DFT results

[PBEsol] BaAg2InSn [Imm2], (100) surface, 9.4 Å film: D(E) averaged from about 0.2 eV below to about 0.2 eV above E_F = 0.374 states/eV per atom
[PBEsol] La4Ni4Fe3RuAl8 [I-42m]: V/N = 17 Å³/atom
[vdW-DF-cx] AlPt2ScCa(100) surface [I-4m2, no. 119], 12.5 Å thin film: D(E) averaged from about 0.2 eV below to about 0.2 eV above E_F = 0.566 states/eV per atom
[r2SCAN] WMnBaO6(11-20) surface [P312, no. 149], 7.6 Å thin film: ionization potential (IP) = 6.0 eV
[r2SCAN] Pb5Ba3Si4O16 [Pm, no. 6] (remark: doubtful: the cell and its end members may not have kept one structure): mixing energy relative to Ba2SiO4 and Pb2SiO4 in the Pnma structure = -16.50 meV atom⁻¹
[PBEsol] AlCuRh2 [P4/mmm, no. 123], neutral copper-on-rhodium antisite, pure-element reservoirs, 32-atom supercell: defect formation enthalpy ΔH_f = 0.4 eV
[PBEsol] SnAg2MgS4 [P-42m, no. 111], lead on the silver site, 1 of 8 replaced: substitution energy E_sub = 0.5 eV
[LDA] Zn4CdSeTe4(11-20) surface [R3m, no. 160], 4.3 Å thin film: ionization potential (IP) = 5.6 eV